TM gives trigonal V₈Ta₃Hf (space group P3m1, No. 156) (remark: doubtful: it includes the strain energy of another functional's geometry) a formation energy per atom of -0.1 eV atom⁻¹.
GGA-PBEsol predicts that tetragonal NbTiZr₂N₄ (space group P4mm, No. 99) has a formation energy per atom of -1.7 eV atom⁻¹.
PET-MAD-S 1.6 (machine-learned potential) gives Ti3Zn2N (space group P4132) a formation energy per atom of -0.9 eV atom⁻¹.
GGA-PBEsol gives rhombohedral Zn₂Cd₂S₃Te (space group R3m, No. 160) a formation energy per atom of -0.6 eV atom⁻¹.
r²SCAN predicts that orthorhombic AgCu₂Co₇ (space group Amm2, No. 38) has a formation energy per atom of 0.2 eV atom⁻¹.
HSE gives Na2Li2V4Se5S3 (space group Cm) a formation energy per atom of -1.1 eV atom⁻¹.
r²SCAN predicts that Cs3RbAu4O4 (space group Imm2) has a formation energy per atom of -0.9 eV atom⁻¹.
GGA-PBEsol gives tetragonal Zr₅Te₄ (space group I4/m, No. 87) a formation energy per atom of -0.9 eV atom⁻¹.